Q: What does SevenNet-0 (machine-learned potential) give for intermetallic FeCoNi (P3m1)?
A: The volume is 10.6 Å³/atom.

Task: estimate the PBE+D3 result for a thin (10-10)-oriented layer of zinc telluride ZnTe (ca. 11 Å thick).
Answer: ionization energy 5.09 eV

Q: What does PBEsol give for GeHfN2O (Cm)?
A: The energy of formation is -1.39 eV/atom.

Q: What does PBEsol give for CaZn2P2 (C2/m) (remark: doubtful)?
A: The static permittivity is 19.1.

Q: What does PBE give for the neutral Bi self-interstitial (Bi_i) in lithium niobium bismuth oxide Li2NbBiO6 (R3) (calculated in a cell of 40 atoms)?
A: The net spin moment of the cell is 1 μB and the largest spin moment on one atom is 0.160 μB.

Q: What does PBEsol give for the (010) surface of InAl3As4 (Cm) (4.1 Å film)?
A: The ionization energy is 5.53 eV.

Q: What does PBEsol give for the (11-20) surface of SrCu2Ga (R-3m) (4.2 Å film)?
A: The work function is 3.31 eV.

Task: estimate the vdW-DF-cx result for the (11-20) surface of CdS (P63/mmc) (7.6 Å film) (remark: doubtful: it includes the strain energy of another functional's geometry).
Answer: surface energy 0.54 J/m2

Q: What does PBEsol0 give for a (001) slab of indium scandium aluminum oxide InScAl2O6 (P21/c) (film thickness 5.1 Å)?
A: The ionization energy is 8.03 eV.

Task: estimate the LDA result for Sn3Ge3Se2STe3 (Cm).
Answer: energy of formation -0.32 eV/atom

Task: estimate the PBEsol result for the (010) surface of YTaSi2 (Pmc21) (15.9 Å film).
Answer: surface energy 1.74 J/m2

Q: What does MACE-MPA-0 (machine-learned potential) give for Mg2Zn2S3Te (Amm2)?
A: The energy of formation is -0.94 eV/atom.

Task: estimate the PBE result for a neutral vacant Ba site (VBa) in rhombohedral Ba2BiTaO6 (calculated in a cell of 40 atoms).
Answer: mean outward shift of the defect site's first shell of neighbours 0.373 Å and largest shift of a host atom 0.386 Å

Q: What does rev-vdW-DF2 give for a sheet of ZrSeS2 (Pm) (1 layer) (remark: doubtful)?
A: The ionization energy is 5.86 eV.

Q: What does PBEsol give for a (100) slab of potassium iridium oxide K4IrO4 (I4/m) (film thickness 7.8 Å)?
A: The ionization energy is 1.66 eV.

Q: What does MACE-MPA-0 (machine-learned potential) give for Ge6Si (C2/m)?
A: The energy of formation is 0.01 eV/atom.

Task: estimate the PBE result for Sn substituting for In (SnIn) in indium gallium nitride InGaN2 (R3m) (site fraction 1/7) (remark: doubtful: it includes the strain energy of another functional's geometry).
Answer: substitution energy 0.64 eV

Task: estimate the PBEsol result for In substituting for Sn (InSn) in molybdenum tin silicide MoSnSi (P3212) (site fraction 1/9).
Answer: substitution energy 0.12 eV

Q: What does r2SCAN+D3(BJ) give for the cadmium chloride CdCl2 (P-4m2)?
A: The lattice constant a is 4.074 Å, the density is 3.624 g/cm³ and the mean distance to the nearest neighbour is 2.482 Å.
Measurements on CdCl2 (C19, R-3m) find a density of 4.047 g/cm³.

Q: What does PBE give for BaTe2S (P-421m)?
A: The highest zone-centre vibration of the computed cell is 284.7 cm⁻¹.

Q: What does PBEsol give for a (110) slab of intermetallic TaNbRu2 (P4/mmm) (film thickness 4.3 Å)?
A: The work function is 4.44 eV.

Task: estimate the PBEsol result for a (110) slab of ZB InP (film thickness 12.5 Å).
Answer: calculated smallest direct gap 1.079 eV
Experimentally, bulk InP (sphalerite, F-43m) has a band gap of 1.35 eV (at Γ).

Task: estimate the LDA (VWN) result for a sheet of r-BN (R3m) (2 layers).
Answer: hole mass (harmonic mean over directions) 1.281 m_e

Task: estimate the r2SCAN result for the (110) surface of Cr3Si (Fm-3m) (4.0 Å film) (remark: doubtful: it includes the strain energy of another functional's geometry).
Answer: surface energy 2.18 J/m2